a-SiO2 terminated by OH at an areal density of 4.1 nm⁻², band of the antisymmetric Si-O stretch of OH bonded to Si (mixed with the bend of OH bonded to Si; one mode per cell) at the reacting site before the step O-H* + SiMe3Cl → O-SiMe3* + HCl, in-plane cell area of 1.5 nm² / r2SCAN+rVV10 (remark: one small patch, and a learned potential made the glass) / mean length of the stretching bonds: 1.611 Å / Cartesian force constant between the bond's two atoms (along the bond): 28.9 eV/Å² / share of the named motion in the band: 64 %